| Formula | Space group | Functional | Result |
|---|---|---|---|
| MgCaPBr | R3̄m, rhombohedral | r²SCAN+rVV10 | absolute value of the nuclear quadrupole coupling constant of magnesium 1.63 MHz; highest pure quadrupole resonance frequency of magnesium 0.490 MHz; EFG Vzz (P) 0.105 ×10²¹ V/m²; (Vxx − Vyy)/Vzz at the P site 0.00; EFG Vzz (Br) -1.39 ×10²¹ V/m²; (Vxx − Vyy)/Vzz at the Br site 0.00 |
| Ag₂CeFr₂Te₄ | C2/m, monoclinic | HSE | calculated Eg (direct) 1.06 eV; bandgap calculated with spin–orbit coupling (SOC) 0.63 eV; calculated Eg^dir (with SOC) 0.90 eV |
| NpNaGeO₅ | C2/c, monoclinic | r²SCAN | hole effective mass along b 8.1 m₀; effective mass of holes in the a direction 15 m₀ |
| CuTc₂U | P4/mmm, tetragonal | r²SCAN | ε2^inter(0.5 eV) 54; ε2^inter(0.75 eV) 70; ε2^inter(1 eV) 62; ε2^inter(1.25 eV) 48; ε2^inter(1.5 eV) 47; ε2^inter(2 eV) 34 |
| BiZn₂La₅ | I4/mcm, tetragonal | r²SCAN | total spin magnetic moment with spin-orbit coupling 0.61 μB per formula unit |
| LiCrP2O7 | P21 | r²SCAN+U | B/G 1.41; P-wave velocity VP 7.00 km/s; sound velocity vT (shear mode) 4.23 km/s; average sound velocity 4.68 km/s; θD 618 K; minimum lattice thermal conductivity 1.7 W m-1 K-1 |
| RbMnC₂O₆ | P1̄, triclinic | HSE | calculated band gap 3.0 eV |
| Li₆NBr₂Cl | I4/m, tetragonal | r²SCAN | mh* (ab plane) 7.4 m₀; hole effective mass along the c axis 15 m₀ |